Pd2B in No. 58 was studied in r²SCAN, where its E_form equals -0.28 eV atom⁻¹.